Task: estimate the SevenNet-0 (machine-learned potential) result for B20 RuGe (P213) (+1% uniaxial strain along [110], other dimensions held) (remark: without LO-TO splitting).
Answer: top zone-centre optical mode 225 cm⁻¹